According to HSE06 with r²SCAN's spin-orbit shift, YOI on PtO2 has a calculated energy gap of PtO2 of 3.43 eV and a calculated energy gap of YOI of 4.44 eV.

At the HSE06 with r²SCAN's spin-orbit shift level, a BiTeI/BiOI van der Waals heterostructure shows a calculated energy gap of BiOI of 2.01 eV and a calculated energy gap of BiTeI of 1.17 eV.

At the HSE06 with r²SCAN's spin-orbit shift level, a ZrNI/SbI3 van der Waals heterostructure shows a calculated energy gap of SbI3 of 2.42 eV and a calculated energy gap of ZrNI of 1.17 eV.

At the HSE06 with r²SCAN's spin-orbit shift level, a ZrNI/MgAl2Se4 van der Waals heterostructure shows a calculated energy gap of MgAl2Se4 of 2.10 eV and a calculated energy gap of ZrNI of 1.17 eV.